According to r2SCAN with HSE06 band edges, a tungsten-for-tantalum substitution (WTa) in trirutile-type MgTa₂O₆ has an emission linewidth at room temperature for hole capture by the 0 charge state of 0.74 eV.